Q: What does DD-r2SCAN give for a native hafnium interstitial in monoclinic hafnia in P2<sub>1</sub>/c (net spin 0 μB at charge +4 and 1 μB at charge +3) (remark: an unsure charge correction; the host also self-traps holes; such values missed their lab check)?
A: The spectral width of the emission at T = 0 K (h⁺ capture, initial q = +3) is 0.50 eV.